{"compound": "O2 adsorbed on Rh(211)", "method": "rev-vdW-DF2", "remark": "some starts fell apart, so it may be short-lived", "d(O_ads–Rh_surf), shortest [Å]": 1.93, "r(O–O) within the adsorbate [Å]": 1.38}